compound  case  theory  remark  lowest segregation energy E_seg,min with respect to the most stable solute site in bulk Mo (negative if bound) [eV]
Ni at the Σ13 (431)[-111] symmetric tilt grain boundary in bcc Mo  0.99 solute atoms per nm²  RPBE  the same calculation in r2SCAN missed its lab check  -0.90